Calculated properties

r2SCAN+rVV10 with HSE06 band edges + a hydrogenic model with r2SCAN's band mass gives C on As's site in In3AlAs4 (P-43m) (an ordered alloy) (remark: spin-orbit coupling matters here, and is left out; this method missed its lab check) a (0/-1) thermodynamic transition level above the valence band edge of 0.04 eV and a (0/-1) thermodynamic transition level below the conduction band edge of 0.99 eV.
PBE0-D3(BJ) on r2SCAN+rVV10 geometries predicts that the reaction Hf-O + CH3OH → Hf-OCH3 + H-O of one molecule with one Hf-O bond in a-HfO2 (one representative scissile bond (2.12 Å), attacked Hf centre bound to 6 O, leaving-group O bound to 4 Hf at 89°, 102° and 137° to the scissile bond) (remark: a learned potential made the glass; the molecule falls apart with no barrier) has a calculated Eg (supercell, Γ, product state) of 6.11 eV.
PBEsol on r2SCAN geometries predicts that interstitial H at the (111) extrinsic stacking fault in cubic Cu (Fm-3m) (remark: not checked against measurements) has a segregation energy for the most stable site in the planar fault, with negative values meaning binding of -0.036 eV.
RPBE on rescaled rev-vdW-DF2 geometries gives Ge substituting for one Si atom at a depth of 5.3 Å in Si-terminated ZrSi2(021) (axes c < a < b) (remark: the same calculation in rev-vdW-DF2 missed its lab check on pure metals) a substitutional formation energy E_form (Ge supplied by solid germanium, Si removed to solid silicon) of 0.12 eV.
harmonic transition-state theory on RPBE//rev-vdW-DF2 predicts that the decomposition of surface-bound CF3 to surface-bound CF2 and fluorine adatom on Ir(111) has a 200 °C forward rate constant, log10(k/s⁻¹) of 8.2, a 300 °C forward rate constant, log10(k/s⁻¹) of 8.9, a 400 °C forward rate constant, log10(k/s⁻¹) of 9.4 and a log₁₀(k_−1/s⁻¹), reverse step, per site with θ = 1 for each reacting adsorbate, T = 300 °C of 10.7.
ωB97M-V//ωB97X-D3(BJ) predicts that the gas-phase dissociative ionization e⁻ + ZnEt(CF3) → ZnEt + CF3⁺ + 2 e⁻ (remark: not checked against measurements) has a 0 K thermochemical threshold energy of 12.15 eV.
DFT (PBEsol) predicts that HfO2 in the tetragonal P42/nmc structure with Al replacing 6.25% of the cations, charge-balanced by vacancies on 1.56% of the O sites (+1% biaxial strain relative to the polar phase's (111) plane, lowest-energy orientation for this phase, one Hf30Al2O63 SQS cell) (remark: the same calculation in r2SCAN+rVV10 missed its lab check; the tetragonal cell is distorted, and is tetragonal only on average) has a mean static relative permittivity at constant strain of 34.2, a strain-clamped static relative permittivity normal to the film, c axis at about 55° to the normal of 32.6, a lowest principal clamped static permittivity ε^S of 21.8, an intermediate principal clamped static permittivity ε^S of 37.3 and a highest principal component of the static clamped-strain permittivity of 43.5.
HSE06 on r2SCAN geometries predicts that an O atom (bonded to 3 In; 3.84 Å from the defect) at interstitial H (charge -1; as H on metal; nearest metals In at 2.0 Å, In at 2.0 Å, Zn at 2.4 Å, Zn at 2.8 Å and In at 3.6 Å) in amorphous In-Ga-Zn oxide (In:Ga:Zn = 5:1:3) (remark: such values missed their lab check; a learned potential made the glass; usually not the lowest form at this charge) has a C_Q(¹⁷O) of 6.36 MHz.
harmonic transition-state theory on r2SCAN+rVV10//rev-vdW-DF2 predicts that the surface reaction SiH3* → SiH2* + H* on the Si-terminated MnP-type RhSi(011) surface (axes b < a < c) (remark: the same calculation in rev-vdW-DF2 missed its lab check on barriers) has a 200 °C forward rate constant, log10(k/s⁻¹) of 11.1, a 300 °C forward rate constant, log10(k/s⁻¹) of 11.4, a 400 °C forward rate constant, log10(k/s⁻¹) of 11.7 and a log₁₀(k_−1/s⁻¹), reverse step, per site with θ = 1 for each reacting adsorbate, T = 300 °C of 10.2.
LAK on r2SCAN geometries gives a Ga atom (bonded to 4 O; 2.91 Å from the defect) at an O vacancy holding two H (charge 0; as two H on metals; the missing O was bonded to 3 In and 1 Zn; nearest metals In at 2.1 Å, Zn at 2.3 Å, In at 2.5 Å, In at 2.6 Å and Zn at 3.4 Å) in amorphous In-Ga-Zn oxide (In:Ga:Zn = 1:1:2) (remark: such values missed their lab check; a learned potential made the glass; includes a lasting rearrangement of the glass) a NQCC C_Q for Ga-71 of 15.0 MHz.
rev-vdW-DF2 predicts that the reaction P2* → 2 P* on Al/Co-terminated CoAl(110) (remark: this method missed its lab check; the saddle has no imaginary mode on a rigid slab) has an activation energy from the adsorbed reactant of 0.17 eV.
harmonic transition-state theory on r2SCAN+rVV10//rev-vdW-DF2 gives the decomposition of surface-bound MoO2Br2 to surface-bound MoO2Br and bromine adatom on Mo(110) (remark: the same calculation in rev-vdW-DF2 missed its lab check on barriers; it probably has a faster way to split) a 200 °C forward rate constant, log10(k/s⁻¹) of 9.3, a 300 °C forward rate constant, log10(k/s⁻¹) of 9.8, a 400 °C forward rate constant, log10(k/s⁻¹) of 10.2, a log₁₀(k_−1/s⁻¹), reverse step, per site with θ = 1 for each reacting adsorbate, T = 300 °C of 7.6 and a log₁₀ of the surface reaction probability per collision from the gas phase at 300 °C of 0.0.